First-principles data

mBJ run on Li2InBiCl6 (R-3) finished: computed E_gap = 3.5 eV
vdW-DF3-opt2 run on CdO (Fm-3m), +2% biaxial strain in the (001) plane, other dimensions held finished: computed E_gap = 0.0 eV; vs observed: unstrained CdO (Fm-3m): optical gap 2.3 eV (direct)
BLYP run on CsClF2 (P63/mmc) finished: computed E_gap = 2.9 eV
PBEsol run on La2ScInO6 (P21/c), 6 GPa finished: computed E_gap = 3.9 eV
r2SCAN+rVV10 run on Pt3PdTe8 (R-3m) finished: computed E_gap = 0.0 eV
WC run on Mg3Cd2Zn3O8 (Cm), 3 GPa finished: computed E_gap = 0.6 eV
MN12-SX run on BiTe2Br4 (P-1) finished: computed E_gap = 1.6 eV
MN15 run on BaAs2F8 (C2/m) finished: computed E_gap = 7.7 eV